DFT results

formula & symmetry & system & theory & remark & result \\
\hline
Zr$_3$AgZn$_2$ & P4/mmm & +0.8% (001) biaxial strain & hybrid DFT (HSE06) & - & theoretical band gap 0.00 eV \\
Ba$_4$SrAu$_2$S$_7$O & Cm & -1.5% (100) biaxial strain & hybrid DFT (HSE06) & - & volume 26.1 Å³ per atom \\
Hf$_2$TiSnS$_4$Se$_4$ & C2/m & - & HSE06+D3(BJ) & - & density of states within about 0.4 eV of the Fermi level 0.075 states/eV per atom \\
ZnHgS2 & Pmn21 & - & DFT (r2SCAN) & doubtful & lattice constant c 6.651 Å \\
Cs$_2$PdS$_2$ & Immm & - & RS-DDH+SOC & - & theoretical smallest direct gap 2.917 eV \\
FeCo$_3$Cu$_2$ & P2/m & - & DFT (r2SCAN) & - & lowest optical phonon at the zone centre (negative if imaginary) -47.46 cm⁻¹ \\
FrScTe2 & P63/mmc & - & SG4 & - & volume 35.0 Å³ per atom \\
AgPbBr3 & Pm & +1.2% biaxial strain in the (001) plane & HSE06+BSE & - & refractive index at 589 nm with excitons 2.377 \\
MgZn$_2$SeTe$_2$ & P3m1 & - & PET-MAD-S 1.6 (machine-learned potential) & - & formation energy -0.80 eV per atom \\
TiWGe$_2$Si$_2$ & C2 & - & r²SCAN+rVV10+SOC & - & density of states within about 0.2 eV of the Fermi level 0.315 states/eV per atom \\
Mn$_2$PtGe & P4/mmm & under uniaxial strain of -3.6% in the [100] direction & WC & - & density of states within about 0.2 eV of the Fermi level 0.780 states/eV per atom; mean Fermi velocity 2.583 10⁵ m/s; spin polarisation near the Fermi level -46.38 %; largest spin moment on one atom 3.161 μB \\
NbPtS$_3$Se & P3m1 & - & r²SCAN+rVV10 & - & formation energy -0.81 eV per atom \\